Relaxed structures from a DFT study of interstitial K in InAl3P4 (P-43m)

They can include metastable forms and reference structures, such as a clean host or a free molecule. Learned potentials proposed many of the starting structures, and made any amorphous part.

A periodic cell (Al18In6KP24, charge +1), relaxed in r2SCAN with forces of up to 0.13 eV/Å left:
49
Lattice="-5.5794 -5.5794 5.5794 -5.5794 5.5794 5.5794 -5.5794 0 -11.1589" pbc="T T T"
P -7.048 -1.43 -9.676
P -7.061 1.472 -7.025
Al -8.535 -2.639 -5.695
In -5.596 0.057 -5.569
Al -8.399 2.788 -5.571
P -9.8 -4.139 -4.132
P -7.046 -1.369 -4.116
P -9.734 1.472 -4.113
Al -11.227 -2.805 -2.825
Al -2.769 0.049 -2.785
Al -8.361 0.065 -2.799
Al -11.205 2.782 -2.795
Al -5.584 2.789 -2.765
Al -5.464 -2.64 -2.627
P -9.581 -1.589 -1.594
P -12.637 1.432 -1.49
P -7.027 -4.139 -1.361
P -4.052 -1.353 -1.359
P -7.042 1.474 -1.429
P -9.793 4.04 -1.352
In -10.967 -0.208 -0.189
Al -8.35 -2.803 0.048
In -5.601 0.045 0.046
Al -8.347 2.781 0.057
K -12.538 1.376 1.376
P -9.714 -4.109 1.472
P -12.617 -1.501 1.456
P -7.053 -1.428 1.464
P -9.666 1.437 1.478
P -4.141 1.504 1.463
P -7.045 4.14 1.49
Al -5.616 -2.779 2.771
Al -8.362 0.004 2.832
Al -2.802 0.056 2.765
Al -5.596 2.805 2.818
Al -14.103 -0.123 2.944
P -4.218 -1.349 4.048
P -7.036 -4.092 4.134
P -9.71 -1.449 4.132
P -7.062 1.487 4.149
P -4.137 4.125 4.134
Al -8.386 -2.772 5.577
In -11.137 -0.028 5.624
In -5.63 0.039 5.605
Al -8.363 2.799 5.631
In -5.623 5.557 5.55
P -7.066 -1.435 7.032
P -9.721 1.472 7.051
Al -8.41 -0.002 8.363

A periodic cell (Al18In6KP24, charge -1), relaxed in r2SCAN:
49
Lattice="-5.5794 -5.5794 5.5794 -5.5794 5.5794 5.5794 -5.5794 0 -11.1589" pbc="T T T"
P -7.035 1.408 -7.053
Al -8.365 -2.683 -5.579
In -5.555 0.017 -5.585
Al -8.362 2.613 -5.573
P -7.012 -1.422 -4.114
P -9.711 1.413 -4.107
P -9.801 -4.02 -4.032
Al -11.097 2.841 -2.857
Al -5.576 -2.775 -2.802
Al -8.347 0.016 -2.765
Al -2.782 -0.032 -2.808
Al -11.22 -2.742 -2.723
Al -5.514 2.711 -2.725
P -9.669 -1.464 -1.455
P -4.115 -1.453 -1.478
P -12.518 1.561 -1.546
P -9.684 4.132 -1.453
P -6.997 -4.079 -1.42
P -7.022 1.429 -1.423
Al -8.366 -2.781 0.02
In -5.579 -0.069 -0.003
K -13.946 -0.035 -0.002
In -10.995 0.044 0.009
In -0.157 0.031 -0.027
Al -8.361 2.795 -0.017
P -1.488 -1.463 1.443
P -4.136 1.428 1.416
P -7.044 4.125 1.43
P -9.676 -4.148 1.452
P -7.048 -1.448 1.475
P -9.654 1.49 1.49
P -12.5 -1.565 1.551
Al -5.645 2.72 2.715
Al -5.585 -2.767 2.792
Al -8.371 -0.029 2.81
Al -2.814 0.006 2.755
Al -13.916 0.053 2.913
P -4.232 4.016 4.018
P -7.079 -4.088 4.083
P -9.693 -1.461 4.143
P -4.14 -1.428 4.106
P -7.054 1.434 4.124
Al -8.377 -2.779 5.591
In -11.154 -0.029 5.576
In -5.595 0.009 5.573
Al -8.373 2.801 5.552
P -7.047 -1.447 7.022
P -9.738 1.499 6.996
Al -8.407 0.034 8.237

A periodic cell (Al18In6KP24, atomic moments summing to 0.2 μB), relaxed in r2SCAN with forces of up to 0.14 eV/Å left:
49
Lattice="-5.5794 -5.5794 5.5794 -5.5794 5.5794 5.5794 -5.5794 0 -11.1589" pbc="T T T"
P -7.039 1.414 -7.056
Al -8.368 -2.675 -5.582
In -5.562 0.015 -5.584
Al -8.367 2.639 -5.579
P -7.013 -1.425 -4.113
P -9.703 1.411 -4.108
P -9.801 -4.033 -4.04
Al -11.093 2.849 -2.862
Al -5.574 -2.776 -2.797
Al -8.343 0.007 -2.765
Al -2.789 -0.025 -2.81
Al -11.22 -2.734 -2.725
Al -5.514 2.712 -2.722
P -9.665 -1.47 -1.458
P -4.116 -1.455 -1.477
P -12.514 1.552 -1.544
P -6.998 -4.083 -1.42
P -7.022 1.431 -1.422
P -9.69 4.129 -1.446
Al -8.36 -2.783 0.023
In -5.578 -0.06 0
K -13.944 -0.019 -0.005
In -10.997 0.033 0.015
In -0.158 0.03 -0.025
Al -8.356 2.793 -0.013
P -1.49 -1.469 1.449
P -4.132 1.433 1.418
P -7.046 4.118 1.438
P -9.68 -4.143 1.45
P -12.503 -1.549 1.545
P -7.044 -1.455 1.475
P -9.65 1.494 1.498
Al -5.641 2.715 2.717
Al -5.581 -2.777 2.789
Al -8.37 -0.025 2.807
Al -2.814 0.006 2.758
Al -13.917 0.033 2.914
P -4.228 4.03 4.031
P -7.085 -4.085 4.075
P -9.693 -1.462 4.139
P -4.143 -1.427 4.105
P -7.057 1.44 4.121
Al -8.379 -2.786 5.586
In -11.161 -0.031 5.575
In -5.597 0.014 5.57
Al -8.377 2.796 5.551
P -7.043 -1.452 7.018
P -9.738 1.493 6.991
Al -8.396 0.033 8.238

A periodic cell (Al18In6KP24, atomic moments summing to 0.4 μB), relaxed in r2SCAN with forces of up to 0.14 eV/Å left:
49
Lattice="-5.5794 -5.5794 5.5794 -5.5794 5.5794 5.5794 -5.5794 0 -11.1589" pbc="T T T"
Al -8.337 0.002 -8.348
P -9.675 -1.434 -7.038
P -7.016 1.485 -7.026
Al -8.317 -2.724 -5.594
In -5.575 0.008 -5.577
Al -8.328 2.823 -5.565
In -11.015 0.033 -5.444
P -9.675 -4.053 -4.193
P -12.55 -1.483 -4.099
P -7.187 -1.244 -4.098
P -9.697 1.589 -4.049
Al -5.701 -2.604 -2.862
Al -11.095 -2.79 -2.755
Al -2.757 -0.028 -2.791
Al -5.541 2.744 -2.766
Al -11.193 2.884 -2.755
Al -8.437 0.13 -2.71
P -12.757 1.483 -1.61
P -9.681 4.344 -1.623
P -6.986 -4.091 -1.508
P -4.109 -1.479 -1.481
P -9.67 -1.428 -1.392
P -7.04 1.491 -1.378
In -11.331 0.04 -0.18
Al -8.438 2.994 -0.141
Al -8.326 -2.842 0.018
In -16.693 -0.022 0.009
In -5.538 -0.026 0.018
P -10.508 2.278 0.643
P -1.48 -1.436 1.423
P -7.03 4.099 1.443
P -9.676 -4.148 1.467
P -6.857 -1.638 1.458
P -12.542 -1.433 1.464
P -4.109 1.408 1.502
K -8.996 0.41 1.96
Al -13.891 0.122 2.669
Al -5.425 -2.93 2.804
Al -5.575 2.744 2.799
Al -7.365 -1.008 3.73
P -6.996 -4.169 4.125
P -4.115 4.095 4.113
P -9.657 -1.599 4.22
P -6.974 1.38 4.163
In -11.16 -0.039 5.525
Al -8.352 2.746 5.557
Al -8.312 -2.896 5.671
P -9.667 1.359 6.962
Al -8.397 -0.069 8.298

A periodic cell (Al18In6KP24, atomic moments summing to 0.2 μB), relaxed in r2SCAN with forces of up to 0.17 eV/Å left:
49
Lattice="-5.5794 -5.5794 5.5794 -5.5794 5.5794 5.5794 -5.5794 0 -11.1589" pbc="T T T"
P -7.1 1.357 -6.963
Al -8.201 -2.976 -5.703
In -5.508 -0.01 -5.573
Al -8.364 2.804 -5.582
K -9.773 -1.379 -4.239
P -9.669 -4.226 -4.134
P -6.932 -1.478 -4.125
P -9.69 1.498 -4.149
Al -2.761 0.003 -2.793
Al -11.123 2.803 -2.826
Al -11.242 -2.982 -2.668
Al -8.198 0.117 -2.658
P -12.521 1.358 -1.574
P -7.006 -4.124 -1.475
P -4.112 -1.427 -1.469
P -9.678 4.115 -1.474
P -9.655 -1.486 -1.402
P -6.933 1.552 -1.391
Al -8.321 -2.813 0.01
In -11.125 -0.017 -0.001
In -5.545 -0.014 0.01
Al -8.361 2.828 0.008
P -12.584 -1.465 1.437
P -7.009 -1.453 1.443
P -9.693 1.46 1.419
P -4.099 1.465 1.436
P -7.018 4.17 1.426
P -9.669 -4.126 1.455
Al -8.377 -0.012 2.722
Al -2.801 -0.018 2.744
Al -5.544 2.845 2.719
Al -11.104 -2.76 2.756
Al -5.569 -2.807 2.756
Al -13.897 -0.027 2.797
Al -11.11 2.776 2.795
P -7.145 1.605 3.962
P -7.014 -4.126 4.108
P -4.123 -1.473 4.054
P -9.664 -1.436 4.093
In -5.755 0.211 5.349
Al -8.359 -2.795 5.541
In -11.136 -0.003 5.534
In -5.577 5.56 5.539
Al -8.387 2.838 5.577
P -7.057 -1.464 6.987
P -9.692 1.456 6.994
P -7.018 4.123 7.015
Al -8.386 -0.021 8.301
P -9.682 -1.459 9.676

A periodic cell (Al18In6KP24, charge -1), relaxed in r2SCAN with forces of up to 0.11 eV/Å left:
49
Lattice="-5.5794 -5.5794 5.5794 -5.5794 5.5794 5.5794 -5.5794 0 -11.1589" pbc="T T T"
Al -8.345 0.013 -8.349
P -9.667 -1.432 -7.047
P -7.017 1.481 -7.019
Al -8.319 -2.724 -5.612
In -5.575 0 -5.573
Al -8.33 2.827 -5.57
In -11.126 5.528 -5.583
In -11.014 0.008 -5.444
P -9.688 -4.052 -4.204
P -12.556 -1.479 -4.081
P -7.2 -1.251 -4.102
P -9.697 1.6 -4.048
Al -5.716 -2.6 -2.857
Al -11.111 -2.79 -2.755
Al -2.757 -0.057 -2.788
Al -5.558 2.739 -2.765
Al -11.196 2.885 -2.753
Al -8.448 0.134 -2.715
P -12.739 1.471 -1.599
P -9.682 4.341 -1.627
P -6.994 -4.102 -1.518
P -15.255 -1.474 -1.476
P -4.119 -1.488 -1.477
P -9.673 -1.438 -1.406
P -7.045 1.475 -1.384
In -11.296 0.041 -0.161
Al -8.428 2.989 -0.154
Al -8.325 -2.844 0.006
In -5.54 -0.038 0.027
P -10.493 2.284 0.655
P -6.891 -1.626 1.427
P -1.484 -1.429 1.441
P -7.032 4.089 1.435
P -9.678 -4.156 1.466
P -12.547 -1.435 1.454
P -4.101 1.426 1.483
K -8.948 0.488 2.06
Al -13.899 0.123 2.654
Al -5.47 -2.899 2.812
Al -5.571 2.756 2.811
Al -7.321 -1.069 3.782
P -7.001 -4.207 4.114
P -9.686 -1.599 4.191
P -6.94 1.412 4.193
In -11.157 -0.056 5.519
Al -8.284 -2.865 5.628
Al -8.335 2.756 5.557
P -9.683 1.375 6.962
Al -8.397 -0.054 8.29

A periodic cell (Al18In6KP24, atomic moments summing to 0.2 μB), relaxed in r2SCAN with forces of up to 0.16 eV/Å left:
49
Lattice="-5.5794 -5.5794 5.5794 -5.5794 5.5794 5.5794 -5.5794 0 -11.1589" pbc="T T T"
P -7.05 1.325 -7.039
Al -8.354 -2.801 -5.598
In -5.552 -0.048 -5.566
Al -8.512 2.574 -5.469
P -9.624 -4.245 -4.217
P -7.031 -1.482 -4.124
P -9.783 1.331 -4.023
Al -11.058 -3.005 -2.931
Al -2.798 -0.024 -2.808
Al -5.572 2.749 -2.782
Al -11.177 2.782 -2.778
Al -5.597 -2.762 -2.744
Al -8.33 -0.047 -2.748
P -7.041 -4.14 -1.459
P -12.611 1.473 -1.454
P -9.693 4.092 -1.461
P -9.659 -1.496 -1.439
K -12.528 -1.406 -1.362
P -4.123 -1.437 -1.449
P -7.027 1.43 -1.441
Al -8.362 -2.822 0.015
In -5.582 -0.028 0.019
Al -8.327 2.81 -0.017
In -10.951 0.192 0.186
P -7.024 4.13 1.447
P -9.703 -4.152 1.451
P -12.589 -1.491 1.498
P -7.055 -1.459 1.461
P -4.132 1.427 1.454
P -9.572 1.578 1.595
Al -5.621 -2.786 2.799
Al -2.822 -0.054 2.764
Al -13.916 -0.042 2.808
Al -8.342 -0.04 2.837
Al -5.61 2.75 2.761
P -7.052 -4.152 4.105
P -9.709 -1.484 4.116
P -4.135 -1.496 4.115
P -7.028 1.435 4.138
P -4.203 4.072 4.099
Al -8.397 -2.839 5.55
In -11.172 -0.039 5.541
Al -8.36 2.802 5.549
In -5.627 5.541 5.544
In -5.59 -0.041 5.55
P -9.787 1.525 6.947
P -7.058 -1.509 6.955
P -7.042 4.094 7.027
Al -8.523 0.089 8.213

A periodic cell (Al18In6KP24, atomic moments summing to 0.3 μB), relaxed in r2SCAN with forces of up to 0.19 eV/Å left:
49
Lattice="-5.5794 -5.5794 5.5794 -5.5794 5.5794 5.5794 -5.5794 0 -11.1589" pbc="T T T"
P -6.245 -0.68 -8.901
Al -8.258 0.25 -8.105
P -9.716 4.116 -7.01
P -6.987 1.685 -6.816
Al -8.349 -2.714 -5.659
In -11.092 -5.507 -5.582
In -5.534 0.016 -5.599
Al -8.406 2.905 -5.443
P -9.62 -4.003 -4.186
P -7.067 -1.396 -4.204
P -9.739 1.47 -4.11
Al -5.721 -2.831 -2.917
Al -11.133 -2.795 -2.798
Al -8.382 0.012 -2.806
Al -2.823 -0.029 -2.807
Al -5.595 2.771 -2.785
Al -11.061 2.819 -2.657
P -4.282 -1.491 -1.625
P -7.102 -4.132 -1.459
P -9.7 -1.438 -1.47
P -12.653 1.46 -1.519
P -7.038 1.434 -1.443
P -9.577 4.069 -1.294
Al -8.4 -2.792 -0.015
In -11.23 -0.034 -0.046
In -5.615 -0.034 -0.017
Al -8.34 2.69 0.099
K -2.798 -1.791 0.924
P -7.044 -1.508 1.43
P -9.695 -4.115 1.466
P -12.638 -1.389 1.548
P -9.754 1.375 1.45
P -4.101 1.394 1.479
P -7.068 4.012 1.551
Al -5.619 -2.86 2.756
Al -8.388 -0.094 2.759
Al -14.059 0.024 2.811
Al -5.557 2.732 2.831
P -4.12 -1.43 4.036
P -7.067 -4.167 4.127
P -9.723 -1.517 4.149
P -7.039 1.371 4.09
Al -9.294 1.841 4.633
In -11.363 -0.176 5.542
Al -8.383 -2.834 5.596
In -5.59 -0.041 5.59
P -7.04 -1.498 7.028
P -9.852 1.28 6.978
Al -8.4 -0.045 8.327

A periodic cell (Al36In12KP48, charge +1), relaxed in r2SCAN:
97
Lattice="5.5794 11.1589 5.5794 5.5794 5.5794 -11.1589 -5.5794 11.1589 -5.5794" pbc="T T T"
P 1.369 18.185 -15.269
Al 2.629 16.601 -13.786
P 4.097 12.618 -12.614
P 4.107 23.783 -12.6
P 1.352 15.178 -12.507
P 4.103 18.194 -12.523
In 5.548 11.193 -11.144
Al 2.791 13.905 -11.11
In -0.033 16.747 -11.105
In 5.582 16.714 -11.117
Al 2.76 19.531 -11.103
In 5.539 22.35 -11.111
P 4.128 9.688 -9.726
P 1.441 12.587 -9.682
P 7.021 12.62 -9.695
P -1.478 15.267 -9.688
P 4.108 15.266 -9.679
P 1.44 18.183 -9.663
P 7.031 18.185 -9.681
P 4.11 20.862 -9.676
P 7.026 23.776 -9.675
Al 2.831 11.156 -8.404
Al -0.008 13.941 -8.368
Al 5.569 13.937 -8.355
Al 8.356 16.712 -8.363
Al 5.564 19.512 -8.356
Al 8.35 22.302 -8.354
Al 5.524 25.062 -8.362
Al 5.545 8.373 -8.345
Al 8.339 11.182 -8.339
Al 2.771 16.714 -8.344
Al 2.759 22.299 -8.349
P 1.594 9.544 -7.174
P -1.464 12.589 -7.071
P 4.118 6.999 -7.034
P 7.027 9.689 -7.02
P 4.116 12.603 -7.029
P 1.434 15.263 -7.011
P 7.024 15.262 -7.029
P 4.103 18.183 -7.03
P 9.68 18.18 -7.044
P 1.434 20.849 -7.016
P 7.019 20.847 -7.03
P 4.085 23.749 -7.018
In 0.202 10.945 -5.785
Al -2.954 14.091 -5.691
Al 2.829 8.314 -5.555
In 5.572 11.152 -5.571
Al 2.796 13.941 -5.571
Al 8.342 13.932 -5.562
In 5.567 16.719 -5.595
In 11.115 16.711 -5.59
In 0.003 16.765 -5.583
Al 2.78 19.52 -5.575
Al 8.358 19.513 -5.588
In 5.57 22.309 -5.581
K -1.37 12.518 -4.202
P 1.442 7.033 -4.127
P -1.451 9.654 -4.13
P 4.122 9.693 -4.12
P 1.492 12.59 -4.117
P 7.016 12.6 -4.105
P 4.123 15.276 -4.12
P 9.683 15.259 -4.117
P -1.474 15.357 -4.106
P 1.454 18.196 -4.111
P 7.04 18.155 -4.146
P 4.122 20.85 -4.13
Al 2.793 5.599 -2.811
Al -0.003 8.349 -2.774
Al 5.564 8.364 -2.771
Al 2.8 11.137 -2.769
Al 5.566 13.937 -2.778
Al 8.353 16.708 -2.785
Al 2.816 16.759 -2.802
Al -0.009 19.522 -2.781
Al 5.566 19.469 -2.846
Al 2.772 22.293 -2.804
Al 0.115 14.096 -2.622
P 1.355 4.201 -1.543
P 4.103 7.037 -1.453
P 4.128 18.199 -1.453
P 1.439 9.698 -1.444
P 4.113 12.608 -1.442
P 7.019 15.268 -1.445
P 1.445 20.852 -1.446
P 1.536 15.373 -1.349
Al 2.776 8.365 0.008
In 5.562 11.146 0.012
Al 2.807 13.923 0.043
Al 8.348 13.938 0.011
In 5.572 16.731 -0.001
Al 2.772 19.506 0.003
P 4.112 9.688 1.462
P 7.02 12.602 1.461
P 4.115 15.29 1.463
Al 5.536 13.918 2.763

A periodic cell (Al36In12KP48, charge -1), relaxed in r2SCAN:
97
Lattice="5.5794 11.1589 5.5794 5.5794 5.5794 -11.1589 -5.5794 11.1589 -5.5794" pbc="T T T"
Al 0.019 13.972 -13.957
Al 2.792 11.164 -13.915
P 4.11 12.654 -12.61
P 1.454 15.316 -12.619
P 4.083 18.215 -12.634
Al -2.755 13.943 -11.162
Al 2.777 13.982 -11.154
In -0.009 16.769 -11.158
In 5.556 16.796 -11.154
Al 2.781 19.562 -11.168
Al 2.785 8.388 -11.147
In -0.02 11.168 -11.147
P 4.146 20.901 -9.751
P 4.122 9.736 -9.717
P 1.438 12.646 -9.703
P -1.453 15.298 -9.701
P 4.102 15.325 -9.7
P 1.444 18.233 -9.699
P 6.956 18.268 -9.667
Al 2.852 22.429 -8.506
Al 2.828 5.586 -8.371
Al 5.584 8.403 -8.389
Al 2.779 11.177 -8.388
Al 5.572 13.985 -8.388
Al 2.772 16.779 -8.356
Al 0.002 13.98 -8.346
Al 8.241 16.856 -8.322
Al 5.529 19.581 -8.344
P 1.469 21.071 -7.237
P 1.434 9.728 -7.07
P 7.041 9.737 -7.058
P -1.47 12.627 -7.052
P 4.114 12.635 -7.08
P 4.15 23.798 -7.059
P 4.132 7.076 -7.049
P 1.455 15.324 -6.997
P 6.997 15.322 -7.031
P 4.081 18.236 -7.001
P 9.687 18.215 -7.014
P 7.021 20.882 -7.015
In -0.176 16.819 -5.754
Al 2.705 19.735 -5.746
Al 2.781 8.413 -5.614
In -0.01 11.175 -5.592
In 5.588 11.212 -5.606
Al 2.804 13.927 -5.581
Al -2.769 13.98 -5.584
Al 8.398 14.006 -5.64
In 0.065 5.553 -5.517
In 5.558 16.761 -5.55
P 0.657 19.045 -4.925
P -1.484 9.725 -4.151
P 4.12 9.747 -4.178
P 7.088 12.679 -4.215
P 4.243 15.142 -4.156
P 1.442 7.111 -4.142
P -4.123 12.646 -4.148
P 1.453 12.613 -4.127
P -1.423 15.325 -4.135
P 9.725 15.301 -4.141
P 7.044 18.201 -4.108
P 4.098 20.846 -4.139
K 2.166 17.226 -3.534
Al 2.717 5.597 -2.867
Al -0.153 19.724 -2.874
Al 0.001 2.781 -2.761
Al -0.031 8.411 -2.8
Al 5.563 8.439 -2.808
Al -2.804 11.177 -2.81
Al 2.791 11.151 -2.791
Al -0.002 13.937 -2.786
Al 5.557 19.506 -2.775
Al 2.777 22.315 -2.81
Al 5.666 13.889 -2.748
Al 3.773 15.682 -1.824
P 3.973 7.105 -1.611
P 1.458 4.141 -1.461
P 1.405 9.747 -1.462
P 4.121 12.589 -1.467
P -1.426 18.236 -1.507
P 1.45 20.848 -1.486
P 1.433 15.169 -1.378
P 7.113 15.291 -1.449
P 4.161 18.168 -1.422
In 0.004 5.611 -0.015
Al 2.775 8.437 -0.018
In 5.566 11.128 -0.012
In 0.04 16.767 -0.039
Al 2.805 19.504 -0.026
In 0.015 22.323 -0.025
Al 2.836 13.91 0.059
P 1.46 7.073 1.438
P 7.029 12.621 1.442
P 3.929 9.904 1.469
P 4.135 15.29 1.529
P 1.474 18.199 1.463
Al 2.799 5.616 2.768

A periodic cell (Al36In12KP48, atomic moments summing to 0.4 μB), relaxed in r2SCAN with forces of up to 0.10 eV/Å left:
97
Lattice="5.5794 11.1589 5.5794 5.5794 5.5794 -11.1589 -5.5794 11.1589 -5.5794" pbc="T T T"
Al 0.022 13.978 -13.954
Al 2.795 11.158 -13.925
P 4.112 12.643 -12.613
P 1.459 15.319 -12.619
P 4.091 18.217 -12.638
Al -2.761 13.935 -11.154
Al 2.776 13.975 -11.159
In -0.002 16.767 -11.157
In 5.538 16.771 -11.163
Al 2.78 19.557 -11.172
Al 2.794 8.396 -11.144
In -0.013 11.178 -11.142
P 4.157 20.884 -9.754
P 4.125 9.739 -9.707
P 1.444 12.648 -9.698
P -1.451 15.296 -9.707
P 4.094 15.311 -9.696
P 1.448 18.232 -9.7
P 6.933 18.225 -9.651
Al 2.868 22.41 -8.497
Al 2.818 5.581 -8.368
Al 5.581 8.392 -8.388
Al 2.769 11.172 -8.384
Al 5.573 13.977 -8.389
Al 2.77 16.773 -8.356
Al 0.005 13.979 -8.345
Al 8.248 16.839 -8.31
Al 5.533 19.575 -8.334
P 1.467 21.063 -7.232
P 1.419 9.714 -7.071
P 7.039 9.727 -7.065
P 4.108 12.637 -7.075
P 4.153 23.801 -7.059
P 4.129 7.064 -7.045
P -1.467 12.63 -7.05
P 1.455 15.325 -6.985
P 6.995 15.308 -7.022
P 4.077 18.229 -6.996
P 9.687 18.218 -7.014
P 7.025 20.882 -7.013
In -0.213 16.822 -5.786
Al 2.701 19.727 -5.736
Al 2.78 8.41 -5.618
In -5.559 11.172 -5.599
In -0.013 11.172 -5.597
In 5.581 11.194 -5.622
Al 2.799 13.919 -5.571
Al -2.769 13.976 -5.58
Al 8.406 14 -5.637
In 0.068 5.586 -5.514
In 5.573 16.768 -5.549
P 0.651 19.037 -4.927
P -1.482 9.712 -4.164
P 4.116 9.748 -4.175
P 7.11 12.637 -4.233
P 1.443 7.111 -4.14
P -4.119 12.644 -4.143
P 1.454 12.607 -4.128
P 4.282 15.118 -4.128
P -1.416 15.325 -4.132
P 9.724 15.302 -4.139
P 7.055 18.201 -4.111
P 4.102 20.848 -4.14
K 2.103 17.103 -3.645
Al 2.715 5.585 -2.869
Al -0.143 19.714 -2.874
Al 0.006 2.778 -2.768
Al -0.034 8.409 -2.799
Al 5.565 8.436 -2.813
Al -2.799 11.172 -2.818
Al 2.793 11.162 -2.79
Al 5.72 13.836 -2.777
Al 0.008 13.928 -2.793
Al 5.556 19.491 -2.797
Al 2.784 22.314 -2.804
Al 3.725 15.724 -1.876
P 3.954 7.119 -1.627
P 1.455 4.138 -1.458
P 1.411 9.747 -1.466
P 4.127 12.621 -1.457
P 4.119 18.123 -1.465
P -1.421 18.23 -1.507
P 1.45 20.848 -1.483
P 1.46 15.157 -1.352
P 7.081 15.282 -1.444
In 0.004 5.61 -0.009
Al 2.771 8.436 -0.014
In 5.574 11.13 -0.003
In 0.039 16.775 -0.028
Al 2.786 19.491 -0.026
Al 2.794 13.862 0.107
P 1.462 7.068 1.442
P 7.032 12.615 1.448
P 3.936 9.899 1.468
P 4.136 15.281 1.491
P 1.473 18.197 1.47
Al 2.799 5.611 2.771

A periodic cell (Al18In6KP24, charge +1), relaxed in r2SCAN with forces of up to 0.16 eV/Å left:
49
Lattice="-5.5794 -5.5794 5.5794 -5.5794 5.5794 5.5794 -5.5794 0 -11.1589" pbc="T T T"
In -5.566 0.016 -10.979
P -7.051 -1.471 -9.657
Al -8.353 0.009 -8.338
P -9.682 -1.426 -7.004
P -7.015 1.448 -7.019
P -9.617 4.042 -6.913
Al -8.364 -2.778 -5.563
In -11.145 0.004 -5.55
In -5.577 -0.028 -5.586
Al -8.304 2.716 -5.49
P -9.668 -4.079 -4.068
P -12.582 -1.456 -4.091
P -7.04 -1.446 -4.126
P -9.702 1.433 -4.083
Al -5.601 -2.784 -2.809
Al -13.816 0.024 -2.76
Al -8.373 -0.027 -2.778
Al -2.92 0.024 -2.805
Al -11.152 2.781 -2.779
Al -5.594 2.783 -2.776
Al -11.146 -2.784 -2.741
P -7.078 -4.079 -1.485
P -4.159 -1.455 -1.474
P -7.042 1.433 -1.473
P -9.712 4.121 -1.475
P -9.705 -1.447 -1.427
P -12.579 1.482 -1.403
Al -8.443 2.714 -0.066
Al -8.38 -2.777 0.01
In -11.166 -0.026 0.032
In -5.588 0.008 -0.011
P -9.742 -4.097 1.43
P -7.055 -1.422 1.444
P -7.125 4.042 1.35
P -12.611 -1.458 1.497
P -9.732 1.448 1.466
P -4.115 1.42 1.462
Al -5.58 -2.651 2.8
Al -13.951 -0.003 2.802
Al -8.387 0.01 2.779
Al -5.581 2.659 2.802
P -9.69 -1.471 4.099
P -7.046 1.416 4.139
P -7.116 -4.03 4.236
In -11.174 0.02 5.42
Al -8.311 2.869 5.509
Al -8.428 -2.714 5.665
P -9.621 1.553 6.94
K -11.155 -0.002 8.377

A periodic cell (Al18In6KP24, charge -1), relaxed in r2SCAN with forces of up to 0.15 eV/Å left:
49
Lattice="-5.5794 -5.5794 5.5794 -5.5794 5.5794 5.5794 -5.5794 0 -11.1589" pbc="T T T"
P -9.693 -1.401 -7.031
P -7.035 1.425 -7.004
Al -8.363 -2.786 -5.634
In -5.585 -0.051 -5.557
Al -8.338 2.745 -5.532
P -9.715 -4.055 -4.177
P -9.711 1.42 -4.16
P -7.054 -1.525 -4.145
P -12.614 -1.431 -4.052
Al -11.235 2.72 -2.872
Al -5.474 2.669 -2.852
Al -8.452 -0.104 -2.832
Al -11.168 -2.834 -2.748
Al -13.924 0.003 -2.703
Al -2.739 0.072 -2.642
P -6.972 1.249 -1.627
P -9.877 4.16 -1.64
P -9.728 -1.542 -1.413
P -4.145 -1.441 -1.446
P -12.596 1.427 -1.411
P -15.202 -1.449 -1.339
Al -9.26 1.864 -0.946
K -7.19 3.95 -0.821
Al -8.328 -2.844 -0.035
In -5.594 -0.005 0.045
In -11.19 -0.071 0.089
P -9.617 -4.196 1.418
P -1.471 -1.411 1.419
P -9.661 1.471 1.428
P -12.628 -1.528 1.535
P -7.05 -1.472 1.468
P -4.148 1.495 1.483
P -6.772 4.386 1.863
Al -14.021 0.088 2.712
Al -5.584 -2.723 2.848
Al -8.375 0.014 2.783
Al -2.796 0.03 2.774
Al -11.135 2.763 2.754
Al -5.506 2.832 2.93
P -12.532 1.417 4.135
P -7.034 1.454 4.144
P -7.028 -4.008 4.227
P -9.705 -1.414 4.172
Al -8.335 2.866 5.54
In -5.574 -5.557 5.573
In -5.607 -0.016 5.59
Al -8.378 -2.717 5.653
In -10.927 0.204 5.846
P -9.525 1.642 7.187
